Computed values

formula	system	functional	remark	result
Ir(CH2CHCH2)(CH2CCH2) adsorbed on Ir(211)	-	r2SCAN+rVV10//rev-vdW-DF2	the same calculation in rev-vdW-DF2 missed its lab check	formation energy (against Ir(s), CH4(g) and H2(g)) 3.61 eV
O-site Cl in amorphous In-Zn mixed oxide ([In]:[Zn] = 2:1)	O site with original O–In bond lengths of 2.13, 2.17, 2.18 and 2.24 Å, E$_{F}$ at the CBM, referenced to ½Cl$_{2}$ and ½O$_{2}$	HSE06 (relaxed in HSE06)	a learned potential made the glass; not checked against measurements; one site in one model; the glass itself moved as HSE06 relaxed it	formation energy (charge +1) 1.46 eV